According to PBEsol, cubic elemental ruthenium (Ru) [Fm$\bar{3}$m, cubic] (in biaxial tension in (100), equal strains in the plane, free along its normal) has an average in-plane true stress at 0.8% biaxial strain of 3.98 GPa, an average in-plane true stress at 2% biaxial strain of 9.66 GPa and an average in-plane true stress at 4% biaxial strain of 18.6 GPa.